Calculated properties

| Crystal | Symmetry | Theory | Result | observed |
|---|---|---|---|---|
| zinc-blende InSb | F-43m | DFT (PBEsol) | density 5.67 g/cm³; states at Fermi level 0.00 per eV per atom | density = 5.775 g/cm³ (cubic, 300 K) |
| H2Sr3Tl2 | I4/mmm, no. 139 | r²SCAN+rVV10 | density 6.20 g/cm³; energy above competing phases 7 meV/atom; cohesive energy 2.76 eV/atom; states at Fermi level 0.27 per eV per atom | - |
| AsBrSi | P3m1, no. 156 | r²SCAN+D4 | density 3.88 g/cm³ | - |
| CaNaS4Ta | Pnma, no. 62 | r²SCAN+rVV10 | density 3.41 g/cm³; energy above competing phases 26 meV/atom; cohesive energy 4.98 eV/atom | - |
| TaW2 | P-3m1, no. 164 | DFT (r2SCAN) | density 18.45 g/cm³; energy above competing phases 34 meV/atom; cohesive energy 8.05 eV/atom; states at Fermi level 0.40 per eV per atom | - |
| AlGe2Y2 | P4/mbm, no. 127 | DFT (r2SCAN) | density 5.51 g/cm³; energy above competing phases 24 meV/atom; cohesive energy 4.72 eV/atom; states at Fermi level 0.38 per eV per atom | - |
| GeN2SnSr3 | P21/m, no. 11 | r²SCAN+rVV10 | density 4.85 g/cm³; energy above competing phases 34 meV/atom; cohesive energy 4.11 eV/atom; states at Fermi level 0.19 per eV per atom | - |
| AlF4In | C2/c, no. 15 | r²SCAN+rVV10 | density 4.61 g/cm³; energy above competing phases 22 meV/atom; cohesive energy 4.87 eV/atom | - |
| BaIr2P2 | I4/mmm | DFT-LDA | density 10.19 g/cm³; states at Fermi level 0.53 per eV per atom | - |
| GaPRu7Si5 | P212121, no. 19 | DFT (r2SCAN) | density 8.51 g/cm³; cohesive energy 5.86 eV/atom | - |
| In4MgPt2 | P4/mmm, no. 123 | DFT (PBE) | density 9.93 g/cm³; energy above competing phases 87 meV/atom; cohesive energy 3.49 eV/atom; states at Fermi level 0.33 per eV per atom | - |
| Ge3La | R-3m, no. 166 | DFT (PBEsol) | density 7.04 g/cm³; states at Fermi level 0.44 per eV per atom | - |
| CIn2NTi4 | P-3m1, no. 164 | DFT (r2SCAN) | density 6.32 g/cm³; energy above competing phases -2 meV/atom; cohesive energy 5.50 eV/atom; states at Fermi level 0.42 per eV per atom | - |
| La2MgSi2Te2 | R3m, no. 160 | DFT (r2SCAN) | density 5.49 g/cm³; energy above competing phases 15 meV/atom; cohesive energy 4.50 eV/atom; states at Fermi level 0.28 per eV per atom | - |
| KNa2Nb2O2(PO4)3 | C2/c | DFT (r2SCAN) | density 3.45 g/cm³; energy above competing phases 5 meV/atom; cohesive energy 5.59 eV/atom | - |
| Al4GaO20Sb5 | Cmmm, no. 65 | DFT (r2SCAN) | density 5.94 g/cm³; energy above competing phases 9 meV/atom; cohesive energy 5.09 eV/atom | - |